First-principles data

Within r2SCAN, the (110) surface of Rb3CrH6 in Fm-3m (6.2 Å film) is found to have a largest on-site spin moment of 2.332 Bohr magnetons.